Simulation summary

LDA gives the neutral Al vacancy (V(Al)) (site 1 of 2) in ordered In0.4Al0.6P [Cm] (30-atom cell, from the pure elements) (remark: doubtful: it includes the strain energy of another functional's geometry) a formation energy E_f of 5.17 eV.
r²SCAN predicts that the (101) surface of Na4SSe [P4/mmm] (3.8 Å film) has an ionization energy of 4.10 eV.
WC gives a (11-20)-oriented surface of SiC2 [P-3m1] (4.4 Å film) an E_vac − E_CBM of 4.45 eV.
r²SCAN predicts that the neutral Sb self-interstitial (Sb(i)) in ordered AlAs0.75Sb0.25 [Pmm2] (32-atom cell) has a total magnetization of the cell of 1 μB and a maximum local spin moment of 0.223 μB.
PET-MAD-S 1.6+D3(BJ) (machine-learned potential) gives Rb2KF3 [C2/c] a transverse elastic wave velocity in the polycrystal of 2.135 km/s and a Debye temperature derived from elastic moduli of 258.2 K.
RPBE+D3(BJ) predicts that a (110)-oriented slab of InAs (about 9 Å thick, with P for the outermost As) has a theoretical Eg^dir of 0.994 eV.
PBEsol predicts that O incorporated on the C sublattice (O(C)) in rock salt TiC (1 in 16) has an energy of substitution of -4.45 eV.
optB88-vdW gives As incorporated on the Se sublattice (As(Se)) (site 7 of 7) in ordered NbWS0.5Se3.5 [Pm] (1 in 14) (remark: doubtful: it includes the strain energy of another functional's geometry) an energy of substitution of 1.67 eV.
PBE predicts that Ge incorporated on the Ga sublattice (Ge(Ga)) (site 1 of 2) in ordered Ga0.5Al0.5N [Cm] (1 in 8) has a cell parameter a of 11.70 Å, a b-axis lattice constant of 3.186 Å, a unit-cell parameter c of 5.511 Å, a mean dopant–neighbour distance over the 4 closest atoms of 1.966 Å and a lattice volume change on a per-atom basis of 1.198 %.
LDA gives a neutral H interstitial in MgCdZnO3 [Cm] (36-atom cell, from the pure elements) (remark: doubtful: it includes the strain energy of another functional's geometry) a formation energy E_f of 0.29 eV.
Measurements on LiNO3 (R-3c) find a refractive index of 1.735 (at 589 nm, in the basal plane). PBEsol predicts that LiNO3 [R-3c] has an orientationally averaged electronic relative permittivity εr,∞ of 2.714, a polarization-averaged long-wavelength refractive index of 1.647 and a signed birefringence (nε − nω) of -0.283.
PBEsol gives a (0001)-oriented surface of hexagonal Na3P [P63/mmc] (8.8 Å film) a specific surface energy of 0.35 J/m^2.